We ran rev-vdW-DF2 on Bi$_4$Sb$_4$S$_6$Te$_5$Se in Pm, #6 and found that its cell volume per atom is 28.7 A^3/atom.
When GeSiO$_4$ in C222$_1$, #20 is calculated with PET-MAD-S 1.6 (machine-learned potential), the cell volume per atom is 14.4 A^3/atom.
When Al$_2$Ga$_2$NP$_3$ in Pm, #6 is calculated with PET-MAD-S 1.6 (machine-learned potential), the cell volume per atom is 17.9 A^3/atom.
We ran PET-OMAD-S (machine-learned potential) on alpha-ThSi2-type lanthanum disilicide and found that its cell volume per atom is 20.9 A^3/atom.